Simulation summary

DFT-PBE run on trirutile iron(III) tellurate (001), 4.5 Å thick (remark: not the ground state) finished: mean distance to the nearest neighbour = 1.884 Å, distance between the film's outermost nuclei = 2.863 Å, shortest distance between two atoms = 1.876 Å